Formula  Space group  Case  Functional  Dilatation ΔV/V [%]
GaBN2  P-62m  external pressure of 2 GPa  r²SCAN+rVV10  -4.327
SrAl2HfO6  R32  at 4 GPa  r2SCAN meta-GGA  -1.965
Pd2Ge  P63/mmc  external pressure of 7.5 GPa  GGA-PBEsol  -3.740
La3Mn3Al2C2  P-4m2  at 8 GPa  GGA-PBEsol  -10.28
TiHf2O6  I4/mmm  external pressure of 8 GPa  GGA-PBEsol  -2.814
In2SbF  P-6m2  external pressure of 1 GPa  rev-vdW-DF2  -3.746
NiCo2Si6  P-3m1  external pressure of 4 GPa  GGA-PBEsol  -2.005
ReWS4  P-6m2  external pressure of 4.5 GPa  rev-vdW-DF2  -7.436